{"formula": "electron-impact fragmentation of MoO(NH₂)₂ gas into the positive ion MoO(NH₂)⁺ and the negative ion NH₂⁻", "xc": "CCSD(T)//ωB97X-D3(BJ)", "remark": "not checked against measurements; some of this molecule's thresholds have a large triples correction; a ground state's spin is unsure", "0 K thermochemical threshold energy [eV]": 10.67}
{"formula": "amorphous indium gallium oxide with an atomic In:Ga ratio of 3:1", "case": "Ga atom (bonded to 5 O at 1.87 to 2.12 Å), sample 1, generated by quenching, no defect introduced", "xc": "LAK on r2SCAN geometries", "remark": "such values missed their lab check; a learned potential made the glass", "gallium-71 quadrupolar coupling C_Q [MHz]": -14.3}